Simulation summary

chlorinated rutile TiO2(110), with 2.6 terminal Cl and 2.6 bridging Cl per nm², surface Ti atom (bonded to 5 O, and to Br of the adsorbate; 2.4 Å below the adsorbate-free surface's top heavy atom) beside reacted HBr (split into Br (on Ti) and H (on O)), surface concentration Γ = 0.87 nm⁻² by r2SCAN ΔSCF on r2SCAN+rVV10 geometries (remark: its lab check passed, but had no case like this; the substrate's Ti line converged slowly; other products may be lower; less sure, as electrons probably drifted into a level that the hole pulls down; less sure for a transition metal in a compound) → Ti 2p3/2 binding energy shift relative to the substrate peak -0.13 eV, relaxation contribution to the Ti 2p3/2 chemical shift with respect to the substrate peak -0.07 eV